RbHgBiBr5Cl (space group P1) was studied in r2SCANh (remark: doubtful: it includes the strain energy of another functional's geometry), where its alloy formation enthalpy from the P312 parent compounds RbHgBiBr6 and RbHgBiCl6 equals -1.458 meV/atom.